Relaxed structures from a DFT study of these cases:
- interstitial I in RuAl (Pm-3m)
- a neutral Al vacancy in RuAl (Pm-3m); reconstructed, with one Ru atom moved from its own site to a site of Al
- I trapped at a vacancy of Al in RuAl (Pm-3m)
- a neutral Ru vacancy in RuAl (Pm-3m)
- I trapped at a vacancy of Ru in RuAl (Pm-3m)
- I migration by the interstitial mechanism in RuAl (Pm-3m); at rest I takes a site of Al and pushes that atom out

They can include metastable forms, forms that only their symmetry keeps from distorting, and reference structures, such as a clean host or a free molecule. Many lattices were held, and may come from another functional. Learned potentials proposed many of the starting structures, and made any amorphous part.

A supercell (54 Al, 1 I and 54 Ru atoms), relaxed in r2SCAN:
109
Lattice="8.9562 0 8.9562 0 8.9562 8.9562 -8.9562 0 8.9562" pbc="T T T"
Al -1.501 1.485 4.504
Al 1.494 1.491 4.616
Ru -2.974 0.005 5.984
Ru 2.981 0.005 6.002
Ru -2.997 2.982 5.987
Ru -0.013 2.998 5.986
Ru 0.004 5.982 5.987
Al -4.477 1.505 7.459
Al -1.478 1.502 7.475
Al 1.48 1.505 7.479
Al 4.496 1.51 7.472
Al -1.488 4.473 7.471
Al 1.483 4.464 7.475
Ru -2.998 2.995 8.941
Ru -0.009 5.983 8.941
Ru 0.001 2.984 9.023
Ru 3.007 2.985 8.951
Al -1.541 1.436 10.42
Al 1.549 1.437 10.42
Al -4.377 1.504 10.43
Al 4.488 1.51 10.438
Al -4.48 4.466 10.439
Al -1.543 4.528 10.419
Al 1.549 4.526 10.42
Al 4.48 4.465 10.443
Al 1.481 7.362 10.43
Al -1.481 7.465 10.439
I -7.399 1.428 10.537
Al 7.275 1.355 10.574
Ru 0.002 2.984 11.783
Ru 0.001 0.003 11.918
Ru -8.951 2.98 11.935
Ru -2.981 2.991 11.922
Ru 2.983 2.984 11.918
Ru -3.024 6.01 11.897
Ru -0.005 5.966 11.922
Ru 3.035 6.016 11.91
Ru -5.958 2.983 11.955
Ru 5.955 2.99 11.972
Ru -5.928 6.003 12
Ru 5.887 6.054 12.043
Ru -3.018 8.913 12
Ru 0.002 8.943 11.955
Ru 2.992 8.949 11.965
Al -1.67 1.316 13.358
Al 1.677 1.308 13.355
Al 4.473 1.509 13.444
Al -1.666 4.652 13.364
Al 1.67 4.655 13.357
Al -4.466 7.451 13.443
Al -4.469 1.507 13.455
Al -7.456 4.487 13.461
Al -4.457 4.466 13.457
Al 4.464 4.452 13.458
Al 7.444 4.497 13.468
Al -1.48 7.443 13.457
Al 1.479 7.454 13.455
Al 4.448 7.493 13.477
Ru 0.006 2.979 14.049
Ru -0.003 0.099 14.912
Ru -5.946 2.995 14.947
Ru -2.876 2.981 14.915
Ru 2.886 2.988 14.913
Ru 0.004 5.861 14.915
Ru -5.976 5.96 14.941
Ru -3.038 6.024 14.916
Ru 3.039 6.026 14.918
Ru 5.972 5.97 14.941
Ru -5.893 8.878 14.897
Ru -0.009 8.931 14.946
Ru 5.915 8.903 14.917
Al 1.724 1.261 16.314
Ru 0.039 2.947 16.336
Al -1.705 1.28 16.412
Al -4.455 4.459 16.424
Al 4.478 4.473 16.411
Al -1.691 4.677 16.396
Al 1.705 4.69 16.412
Al -1.474 7.441 16.424
Al 1.475 7.446 16.428
Al -7.476 7.462 16.415
Al -4.471 7.457 16.431
Al 4.479 7.463 16.438
Al 7.469 7.464 16.41
Ru 0.01 0.127 17.91
Ru -2.829 2.998 17.922
Ru 2.858 2.975 17.91
Ru -0.012 5.815 17.922
Ru -5.963 5.965 17.885
Ru -3.027 6.013 17.938
Ru 3.028 6.002 17.941
Ru 5.97 5.972 17.899
Ru -5.945 8.93 17.936
Ru -2.979 8.948 17.885
Ru 0 8.935 17.907
Ru 5.94 8.914 17.941
Ru 2.988 8.953 17.898
Al -0.257 3.244 18.512
Al -4.484 7.47 19.377
Al -1.479 7.462 19.399
Al 1.476 7.454 19.394
Al 4.48 7.462 19.387
Al 1.632 4.667 19.529
Al -1.737 4.723 19.625
Ru -0.004 5.986 20.928
Ru -3.031 8.907 20.866
Ru 3.034 8.907 20.852
Al -1.467 7.478 22.414
Al 1.476 7.468 22.4

A supercell (54 Al, 1 I and 54 Ru atoms), relaxed in r2SCAN:
109
Lattice="8.9562 0 8.9562 0 8.9562 8.9562 -8.9562 0 8.9562" pbc="T T T"
Ru 0.106 0.104 3.026
Al -1.647 1.494 4.477
Al 2.256 0.73 4.57
Al 0.737 2.249 4.568
Ru 0.095 0.092 5.928
Ru 2.894 2.891 5.928
Ru -0.21 3.196 6.301
Al -1.539 1.423 7.501
Al -4.471 1.496 7.454
Al 1.491 1.494 7.507
Al 4.529 1.564 7.501
Al 1.563 4.525 7.501
Al -1.634 4.62 7.591
Ru -5.971 0.001 8.915
Ru -8.953 0.002 8.954
Ru 0.007 0.006 8.964
Ru -5.972 2.983 8.955
Ru -2.983 2.994 8.969
Ru -0.007 2.993 8.969
Ru 2.98 2.979 8.964
Ru -0.008 5.97 8.969
Ru -2.984 5.97 9.085
I -7.463 1.492 10.382
Al -4.344 1.517 10.426
Al 7.332 1.468 10.427
Al 4.478 4.476 10.42
Al 1.469 7.33 10.426
Al -1.49 1.486 10.452
Al 1.493 1.493 10.45
Al 4.477 1.499 10.451
Al -4.507 4.448 10.488
Al -1.476 4.462 10.481
Al 1.5 4.476 10.452
Al -1.462 7.493 10.488
Ru 0.004 0.003 11.945
Ru 2.98 0.006 11.937
Ru -2.979 2.996 11.95
Ru 0.007 2.979 11.939
Ru 2.983 2.982 11.945
Ru 5.948 3.017 11.929
Ru 3.018 5.948 11.929
Ru -0.01 5.965 11.95
Ru -2.99 8.945 11.95
Ru -6.074 2.88 11.982
Ru -5.959 5.976 11.95
Ru -2.985 5.971 11.961
Al -4.32 1.492 13.434
Al -1.487 1.487 13.435
Al 1.494 1.492 13.439
Al 4.473 1.498 13.435
Al -4.502 4.453 13.445
Al -1.49 4.476 13.431
Al 1.5 4.473 13.435
Al 4.48 4.479 13.436
Al 7.424 4.518 13.427
Al -7.464 4.633 13.434
Al 1.494 7.305 13.433
Al 4.519 7.424 13.429
Al -4.48 7.466 13.431
Al -1.467 7.488 13.444
Ru -2.98 2.991 14.921
Ru -0.009 2.995 14.915
Ru 3.001 3 14.92
Ru -5.965 5.975 14.92
Ru -2.985 5.971 14.905
Ru -0.005 5.966 14.92
Ru 5.972 5.97 14.923
Ru -5.96 8.946 14.917
Ru -2.989 8.952 14.92
Ru 5.968 3.013 14.956
Ru 3.014 5.967 14.956
Ru 8.929 5.975 14.956
Ru 5.975 8.928 14.956
Ru 3.197 8.745 15.265
Al 1.494 1.493 16.293
Al -1.498 1.489 16.41
Al -4.504 4.451 16.385
Al -1.495 4.481 16.385
Al 1.497 4.484 16.41
Al 4.488 4.486 16.446
Al -7.466 7.457 16.411
Al -4.474 7.46 16.385
Al -1.465 7.49 16.385
Al 7.456 7.455 16.446
Al 4.624 7.319 16.548
Al 1.422 7.413 16.457
Ru -2.984 5.97 17.825
Ru -2.984 3.003 17.894
Ru 0.002 2.984 17.872
Ru -5.953 5.97 17.893
Ru -0.017 5.97 17.894
Ru 2.995 5.971 17.925
Ru -2.985 8.939 17.893
Ru 2.993 8.949 17.923
Ru 5.971 8.948 17.925
Al -1.595 4.58 19.31
Al -4.374 7.36 19.308
Al 1.519 4.61 19.383
Al -1.49 7.465 19.377
Al 1.487 7.465 19.408
Al 4.463 7.479 19.436
Ru -0.162 3.149 20.653
Ru -5.806 8.792 20.65
Ru -2.985 5.971 20.892
Ru -0.031 5.995 20.885
Ru -2.962 8.924 20.885
Al -1.493 7.463 22.392
Al 1.488 7.469 22.392
Ru -0.014 8.941 23.877

A supercell (54 Al, 1 I and 54 Ru atoms), relaxed in r2SCAN:
109
Lattice="8.9562 0 8.9562 0 8.9562 8.9562 -8.9562 0 8.9562" pbc="T T T"
Ru -0.028 0.001 2.96
Al -1.507 1.492 4.482
Al 1.38 1.492 4.577
Ru 3.119 0.042 5.897
Ru -0.006 2.99 5.978
Ru 0.004 5.942 5.966
Al -4.478 1.492 7.449
Al 1.521 1.492 7.434
Al 1.525 4.446 7.427
Al -1.51 4.456 7.448
Al -1.498 1.492 7.455
Al 4.429 1.493 7.656
Ru -2.979 -0.001 8.949
Ru -2.979 2.985 8.949
Ru -0.006 0.013 8.95
Ru 2.96 0.001 8.977
Ru -0.005 2.971 8.951
Ru 2.961 2.984 8.977
Ru -2.99 5.945 8.961
Ru 0.006 5.863 8.963
Ru 2.972 5.976 8.959
Al -4.379 1.492 10.342
I -7.511 1.492 10.402
Al 1.488 1.492 10.445
Al 4.485 1.492 10.449
Al 7.331 1.492 10.436
Al -4.441 4.491 10.426
Al 4.476 4.474 10.444
Al 1.4 7.308 10.361
Al -1.505 7.44 10.444
Al -1.522 1.492 10.478
Al -1.531 4.445 10.479
Al 1.503 4.452 10.458
Ru -6.14 3.184 11.771
Ru 2.816 8.758 11.772
Ru 2.983 0.01 11.941
Ru 0.019 2.986 11.914
Ru 2.983 2.975 11.941
Ru 5.958 2.992 11.943
Ru 8.928 2.983 11.916
Ru 2.968 5.948 11.924
Ru -2.996 5.986 11.938
Ru 0 5.972 11.928
Ru 5.96 5.955 11.938
Ru -3.061 0.042 12.076
Ru -3.061 2.942 12.075
Al -5.117 1.494 12.804
Al -1.409 4.525 13.327
Al -1.295 1.492 13.383
Al 1.493 1.492 13.442
Al 4.472 1.492 13.432
Al -4.534 4.538 13.379
Al 1.485 4.474 13.433
Al 4.468 4.473 13.423
Al 7.457 4.476 13.43
Al 4.421 7.402 13.378
Al -4.488 7.468 13.423
Al -1.5 7.465 13.43
Al -7.486 4.492 13.469
Al 1.47 7.448 13.469
Al -3.585 1.491 14.322
Ru -5.837 2.943 14.854
Ru -0.032 3.018 14.941
Ru 2.987 2.995 14.915
Ru 5.964 2.986 14.92
Ru -5.973 5.987 14.917
Ru -2.996 5.961 14.918
Ru 0.004 5.999 14.922
Ru 2.983 5.954 14.917
Ru 5.961 5.98 14.918
Ru -5.97 8.946 14.915
Ru -2.993 8.955 14.919
Ru -0.006 8.95 14.934
Ru -2.833 3.448 15.081
Ru 6.124 8.491 15.082
Al 1.483 1.492 16.29
Al -1.514 1.492 16.401
Al 1.485 4.501 16.407
Al 4.477 4.475 16.414
Al -7.471 7.439 16.407
Al -4.479 7.465 16.414
Al -1.51 7.485 16.404
Al 1.525 7.495 16.383
Al -4.588 4.526 16.503
Al 4.367 7.415 16.504
Al -1.346 4.612 16.565
Al 7.611 7.328 16.566
Ru -0.009 0.011 17.903
Ru -2.972 3.022 17.882
Ru -0.009 2.973 17.902
Ru 2.959 2.987 17.884
Ru -2.99 5.996 17.918
Ru 2.972 5.965 17.916
Ru 0.005 6.077 17.919
Ru 5.984 8.919 17.882
Ru -5.997 8.954 17.884
Al 1.399 4.633 19.316
Al -1.505 4.5 19.4
Al -4.441 7.449 19.383
Al -1.531 7.495 19.436
Al 1.503 7.489 19.414
Al 4.476 7.467 19.4
Ru 0 5.968 20.884
Ru 2.968 5.993 20.88
Ru 5.958 8.949 20.899
Ru 0.019 8.954 20.87
Al -1.409 7.416 22.283
Al 1.485 7.467 22.39
Ru -0.033 8.922 23.898

A supercell (54 Al, 1 I and 54 Ru atoms), relaxed in r2SCAN:
109
Lattice="8.9562 0 8.9562 0 8.9562 8.9562 -8.9562 0 8.9562" pbc="T T T"
Al 3.742 0.737 4.549
Al -1.504 1.49 4.484
Al 1.342 1.476 4.603
Ru -2.987 2.984 5.972
Ru -0.016 3.006 5.97
Al -4.472 1.495 7.447
Al 1.526 4.446 7.43
Al -1.499 4.48 7.436
Al -1.492 1.491 7.461
Al 4.474 1.49 7.51
Al 1.442 1.558 7.5
Ru 0.006 5.985 8.845
Ru -8.949 0.001 8.948
Ru -2.972 3.006 8.922
Ru -0.001 2.993 8.942
Ru -5.978 2.968 8.963
Ru 2.99 2.978 8.964
Al -1.357 4.613 10.321
Al -1.448 1.428 10.41
I -7.486 1.504 10.42
Al -4.372 1.493 10.391
Al 1.488 1.496 10.45
Al -4.536 4.527 10.409
Al 1.495 4.472 10.419
Al 1.403 7.284 10.363
Al -1.495 7.464 10.421
Al 4.477 1.492 10.451
Al 7.353 1.486 10.455
Al 4.471 4.475 10.452
Ru -2.781 3.188 11.632
Ru 2.835 8.781 11.696
Ru 2.987 0.002 11.934
Ru -8.927 2.968 11.94
Ru 0.006 3.008 11.912
Ru 2.983 2.979 11.942
Ru 5.964 2.99 11.949
Ru 2.967 5.95 11.924
Ru -2.962 5.976 11.91
Ru -0.005 5.967 11.945
Ru -0.029 8.937 11.931
Ru -3.076 0.094 11.992
Ru -5.854 2.876 11.983
Ru -5.967 5.977 11.952
Ru -2.995 8.945 11.954
Al -1.339 1.487 13.434
Al 1.495 1.498 13.431
Al 4.478 1.495 13.433
Al -3.71 2.253 13.394
Al -7.423 4.445 13.438
Al -1.46 4.514 13.435
Al 1.493 4.471 13.43
Al 4.473 4.476 13.433
Al 7.451 4.477 13.433
Al -4.472 4.629 13.442
Al 4.486 7.305 13.435
Al 1.452 7.427 13.426
Al -4.47 7.46 13.433
Al -1.504 7.452 13.436
Ru -3.087 0.1 14.884
Ru -5.866 2.889 14.883
Ru -0.002 3.017 14.948
Ru 2.991 2.997 14.919
Ru -5.978 5.972 14.921
Ru -0.002 5.966 14.923
Ru 5.977 5.964 14.92
Ru -5.956 8.949 14.908
Ru -2.982 8.953 14.92
Ru -2.961 5.976 14.951
Ru 2.954 5.964 14.95
Ru -0.031 8.914 14.966
Ru -2.808 3.161 15.205
Ru 2.779 8.754 15.242
Al 1.496 1.49 16.301
Al -1.459 1.433 16.446
Al -4.535 4.518 16.449
Al 1.492 4.479 16.444
Al 4.477 4.49 16.409
Al 4.542 7.417 16.446
Al -7.449 7.472 16.381
Al -4.468 7.452 16.406
Al 7.423 7.487 16.375
Al -1.386 4.603 16.522
Al 1.352 7.326 16.539
Al -1.501 7.453 16.451
Ru -2.984 3.001 17.916
Ru 0.004 2.982 17.93
Ru -5.97 5.969 17.893
Ru -2.985 5.97 17.934
Ru 2.984 5.977 17.917
Ru 5.976 5.972 17.9
Ru -2.984 8.95 17.891
Ru 0 8.948 17.924
Ru 2.972 8.947 17.927
Ru -5.966 8.95 17.857
Ru 5.961 8.952 17.911
Ru -0.018 5.967 18.012
Al -1.505 4.463 19.439
Al 1.517 4.563 19.441
Al -4.434 7.433 19.372
Al -1.525 7.497 19.442
Al 1.497 7.469 19.433
Al 4.48 7.462 19.406
Ru -2.979 5.966 20.894
Ru -0.01 5.973 20.933
Ru 0.007 8.948 20.899
Al -1.535 7.5 22.389
Al 1.498 7.469 22.387
Ru 0.002 5.97 23.858
Ru -0.006 8.94 23.875

A supercell (53 Al, 1 I and 54 Ru atoms), relaxed in r2SCAN:
108
Lattice="8.9562 0 8.9562 0 8.9562 8.9562 -8.9562 0 8.9562" pbc="T T T"
Ru 0.004 0.004 2.99
Ru 2.98 0.005 2.99
Ru 0.004 2.981 2.99
Al -1.604 1.493 4.479
I 1.493 1.493 4.479
Ru 0.004 0.005 5.968
Ru 2.981 0.005 5.968
Ru 0.005 2.981 5.967
Ru 2.981 2.982 5.968
Al -4.48 1.493 7.463
Al -1.496 1.493 7.466
Al 4.481 1.493 7.466
Al -1.5 4.485 7.47
Al 1.492 4.482 7.467
Al 1.493 1.493 7.574
Ru -2.986 0.003 8.957
Ru 5.97 0.002 8.957
Ru -2.986 2.983 8.957
Ru -0.009 2.995 8.962
Ru 2.994 2.995 8.962
Ru 5.971 2.983 8.957
Ru -2.986 5.971 8.957
Ru 0.002 5.971 8.957
Ru 2.983 5.971 8.957
Al -7.464 1.492 10.34
Al -4.475 1.493 10.447
Al 1.492 1.493 10.45
Al 7.46 1.493 10.447
Al -4.472 4.485 10.444
Al -1.495 4.481 10.447
Al 4.48 4.481 10.448
Al -1.5 7.457 10.444
Al 1.493 7.46 10.447
Al -1.491 1.493 10.45
Al 4.476 1.493 10.451
Al 1.492 4.477 10.45
Ru 0.001 0.002 11.943
Ru 2.983 0.002 11.943
Ru -5.975 2.981 11.947
Ru -2.981 2.995 11.933
Ru 0.001 2.985 11.943
Ru 2.984 2.984 11.943
Ru 5.966 2.995 11.933
Ru -2.986 5.971 11.945
Ru -0.01 5.966 11.933
Ru 2.994 5.966 11.933
Ru 5.971 5.971 11.946
Al -4.368 1.493 13.435
Al -1.491 1.493 13.435
Al 1.492 1.493 13.435
Al 4.476 1.493 13.435
Al -4.476 4.481 13.435
Al -1.491 4.477 13.435
Al 1.492 4.476 13.435
Al 4.476 4.476 13.435
Al 7.461 4.481 13.435
Al -7.464 4.589 13.435
Al 1.492 7.353 13.435
Al -4.48 7.466 13.435
Al -1.495 7.461 13.435
Al 4.481 7.461 13.435
Ru 0.001 0.001 14.927
Ru 2.984 0.002 14.927
Ru -2.98 2.995 14.937
Ru 0.001 2.985 14.927
Ru 2.984 2.984 14.927
Ru 5.965 2.995 14.936
Ru -5.962 5.977 14.936
Ru -2.986 5.971 14.924
Ru -0.009 5.965 14.937
Ru 2.994 5.966 14.936
Ru 5.971 5.971 14.924
Ru 8.947 5.976 14.937
Ru -2.991 8.947 14.936
Ru 5.976 8.947 14.936
Al -1.491 1.493 16.419
Al 1.493 1.493 16.419
Al -4.471 4.486 16.426
Al -1.495 4.481 16.422
Al 1.493 4.477 16.419
Al 4.48 4.481 16.422
Al -7.464 7.465 16.419
Al -4.476 7.462 16.422
Al -1.5 7.457 16.426
Al 1.492 7.46 16.422
Al 4.485 7.457 16.426
Al 7.461 7.462 16.422
Ru -0.009 2.995 17.908
Ru 2.994 2.995 17.908
Ru -2.986 5.971 17.913
Ru 0.002 5.971 17.913
Ru 2.983 5.971 17.913
Ru -5.962 8.947 17.908
Ru -0.01 8.947 17.917
Ru 2.994 8.947 17.918
Ru 8.947 8.947 17.908
Al -1.5 4.485 19.4
Al 1.492 4.482 19.403
Al -4.471 7.457 19.4
Al -1.495 7.462 19.404
Al 1.492 7.465 19.407
Al 4.48 7.462 19.404
Ru -0.009 5.977 20.889
Ru 2.994 5.977 20.889
Ru -2.98 8.948 20.89
Ru 5.965 8.947 20.89
Al -1.491 7.466 22.391
Al 1.492 7.465 22.391

A supercell (54 Al, 1 I and 53 Ru atoms), relaxed in r2SCAN:
108
Lattice="8.9562 0 8.9562 0 8.9562 8.9562 -8.9562 0 8.9562" pbc="T T T"
I 0.001 0 0
Ru 0.001 0.001 2.923
Ru -2.984 0.001 2.987
Ru 2.986 0.001 2.987
Ru 0.001 2.985 2.986
Al -1.495 1.496 4.478
Al 1.496 1.496 4.478
Ru -5.971 0.001 5.97
Ru -2.978 0.001 5.977
Ru 0.001 0.001 5.956
Ru 2.979 0.001 5.977
Ru -2.978 2.979 5.977
Ru 0.001 2.979 5.977
Ru 2.979 2.979 5.977
Al -4.477 1.497 7.465
Al -1.484 1.485 7.474
Al 1.485 1.485 7.474
Al 4.479 1.497 7.465
Al -1.495 4.479 7.464
Al 1.497 4.479 7.464
Ru -6.035 0 8.957
Ru -3.001 0 8.956
Ru 0.001 0 8.956
Ru 3.001 0.001 8.956
Ru 6.036 0 8.956
Ru -5.97 2.987 8.956
Ru -2.977 2.978 8.956
Ru 0.001 3.001 8.956
Ru 2.978 2.978 8.956
Ru 5.971 2.987 8.957
Ru -2.984 5.971 8.957
Ru 0.001 6.035 8.957
Ru 2.986 5.971 8.957
Al -4.477 1.497 10.448
Al -1.484 1.485 10.438
Al 1.485 1.485 10.438
Al 4.479 1.497 10.448
Al -4.477 4.479 10.432
Al -1.495 4.478 10.448
Al 1.497 4.478 10.449
Al 4.479 4.479 10.433
Al -7.322 1.634 10.585
Al 7.323 1.634 10.585
Al -1.633 7.323 10.585
Al 1.634 7.323 10.586
Ru -2.978 0.001 11.936
Ru 2.978 0.001 11.935
Ru -2.978 2.979 11.936
Ru 0 2.978 11.935
Ru 2.979 2.979 11.935
Ru 0.001 5.971 11.943
Ru 0 0 11.957
Ru -5.928 3.028 11.986
Ru 5.929 3.028 11.986
Ru -3.027 5.929 11.986
Ru 3.028 5.929 11.986
Al -4.477 1.48 13.435
Al -1.495 1.496 13.436
Al 1.496 1.496 13.435
Al 4.479 1.48 13.434
Al -7.476 4.479 13.434
Al -4.477 4.479 13.435
Al -1.479 4.478 13.435
Al 1.48 4.478 13.434
Al 4.479 4.479 13.434
Al 7.477 4.479 13.434
Al -4.478 7.477 13.434
Al -1.495 7.462 13.434
Al 1.496 7.462 13.434
Al 4.479 7.477 13.435
Ru -2.984 0.001 14.927
Ru -3.027 3.028 14.883
Ru 0.001 2.986 14.927
Ru 3.028 3.028 14.883
Ru -5.928 5.929 14.883
Ru 5.929 5.929 14.883
Ru -8.955 5.971 14.926
Ru -2.978 5.978 14.934
Ru 0.001 5.979 14.933
Ru 2.979 5.978 14.934
Ru 0.001 0.001 14.991
Al -1.633 1.634 16.285
Al 1.634 1.634 16.284
Al -7.322 7.323 16.284
Al 7.324 7.323 16.284
Al -4.478 4.479 16.437
Al -1.495 4.479 16.421
Al 1.497 4.479 16.421
Al 4.479 4.479 16.437
Al -4.477 7.461 16.421
Al -1.484 7.472 16.43
Al 1.485 7.472 16.43
Al 4.479 7.461 16.421
Ru 0.001 2.922 17.913
Ru -2.977 5.979 17.913
Ru 0.001 5.955 17.913
Ru 2.978 5.98 17.913
Al -1.495 4.479 19.405
Al 1.497 4.479 19.405
Al -4.477 7.461 19.405
Al -1.484 7.472 19.395
Al 1.485 7.472 19.395
Al 4.479 7.461 19.405
Ru -2.978 5.978 20.892
Ru 0.001 5.979 20.892
Ru 2.979 5.978 20.892
Al -1.495 7.462 22.392
Al 1.496 7.462 22.392

A supercell (54 Al, 1 I and 53 Ru atoms), relaxed in r2SCAN:
108
Lattice="8.9562 0 8.9562 0 8.9562 8.9562 -8.9562 0 8.9562" pbc="T T T"
Ru -0.003 0.005 2.881
Ru -2.982 -0.001 2.986
Ru 0.002 2.983 2.987
Al 1.493 1.49 4.477
Al -1.489 1.491 4.591
Ru 2.979 0.005 5.977
Ru -2.99 2.991 5.983
Ru 0.01 2.989 5.983
Ru 2.982 2.978 5.974
Al -4.486 1.491 7.473
Al -1.488 1.489 7.471
Al 1.487 1.488 7.471
Al 4.478 1.492 7.465
Al -1.49 4.487 7.472
Al 1.493 4.489 7.466
Ru 2.974 2.989 8.948
Ru 0.012 6.077 8.945
Ru -2.992 0 8.956
Ru -0.001 0.002 8.957
Ru 6.077 0.005 8.96
Ru -2.978 2.979 8.959
Ru 0.001 2.994 8.956
Ru 2.993 5.965 8.96
Al -4.485 1.486 10.442
Al -1.486 1.487 10.442
Al 1.486 1.488 10.444
Al 4.364 1.492 10.447
Al -4.476 4.476 10.442
Al -1.485 4.486 10.442
Al 1.485 4.487 10.446
Al 4.475 4.482 10.443
Al -7.314 1.558 10.512
I 7.405 1.554 10.507
Al -1.556 7.315 10.512
Al 1.582 7.375 10.535
Ru -2.977 0.003 11.937
Ru 0.002 0 11.947
Ru -2.975 2.977 11.933
Ru -0.001 2.978 11.937
Ru 2.972 2.991 11.948
Ru -5.949 3.01 11.969
Ru 5.96 2.998 11.956
Ru 3.01 5.948 11.965
Ru -3.009 5.95 11.969
Ru 0.006 5.973 11.954
Ru 2.984 8.951 11.954
Al -4.475 1.486 13.432
Al -1.485 1.486 13.444
Al 1.484 1.49 13.445
Al 4.475 1.486 13.438
Al -7.463 4.484 13.439
Al -4.47 4.471 13.426
Al -1.486 4.476 13.432
Al 1.484 4.482 13.437
Al 4.471 4.486 13.44
Al 7.471 4.482 13.438
Al -4.483 7.464 13.438
Al -1.49 7.465 13.433
Al 1.502 7.455 13.44
Al 4.476 7.474 13.437
Ru 2.992 0.003 14.92
Ru -3.01 3.011 14.905
Ru 0.007 2.997 14.928
Ru 3.01 3.008 14.902
Ru -5.934 5.935 14.89
Ru 5.949 5.947 14.902
Ru -2.977 5.975 14.93
Ru -0.005 5.978 14.933
Ru 2.981 5.976 14.931
Ru 8.954 5.965 14.92
Ru -2.989 8.947 14.939
Ru 0.01 8.947 14.926
Ru 5.96 8.951 14.928
Al -1.556 1.558 16.273
Al 1.582 1.58 16.334
Al -7.346 7.346 16.305
Al 7.377 7.375 16.333
Al -4.483 4.484 16.423
Al -1.491 4.479 16.422
Al 1.504 4.486 16.413
Al 4.476 4.481 16.431
Al -4.488 7.464 16.422
Al -1.487 7.47 16.427
Al 1.491 7.466 16.424
Al 4.472 7.454 16.413
Al -8.854 8.855 17.811
Ru -0.003 2.881 17.917
Ru -2.982 2.984 17.91
Ru 2.985 2.996 17.907
Ru -2.988 5.984 17.904
Ru 0.01 5.967 17.903
Ru 2.979 5.978 17.919
Ru 5.961 5.973 17.907
Ru -6.078 8.945 17.902
Ru 2.991 8.947 17.903
Al 1.494 4.478 19.404
Al -1.49 4.593 19.404
Al -4.486 7.473 19.402
Al -1.487 7.471 19.4
Al 1.487 7.471 19.399
Al 4.479 7.464 19.404
Ru -2.99 5.984 20.904
Ru 0.01 5.983 20.903
Ru 2.981 5.976 20.89
Ru 2.974 8.948 20.903
Al -1.488 7.473 22.401
Al 1.492 7.465 22.402
Ru 0.011 8.946 23.99
